First-principles data

| compound | case | functional | work function [eV] |
|---|---|---|---|
| V3WRu2 | slab cut parallel to the (010) plane, about 13 Å thick ({110} on the underlying cubic axes) | HSE06 hybrid DFT | 4.93 |